Computed values

## cubic NbIr3 (Pm-3m), +2.25% biaxial strain in the (001) plane
DFT-HSE06 results
density of states within about 0.2 eV of the Fermi energy: 0.249 states/eV per atom
mean Fermi speed: 7.855 10⁵ m/s
strain energy: 28.72 meV atom⁻¹
avg. in-plane stress (+ = tension): 13.37 GPa

## hexagonal YZnGa (P63mc), at 8 GPa
DFT-HSE06 results
density of states within about 0.2 eV of the Fermi energy: 0.102 states/eV per atom

## η-Ti3N2, at 15 GPa
HSE12 results
density of states within about 0.2 eV of the Fermi energy: 0.207 states/eV per atom

## tetragonal Hf2Ge (I4/mcm), +0.5% uniaxial strain along [110]
DFT-HSE06 results
density of states within about 0.2 eV of the Fermi energy: 0.340 states/eV per atom
strain energy: 0.247 meV atom⁻¹
longitudinal stress in uniaxial tension (+) or compression (−): 1.048 GPa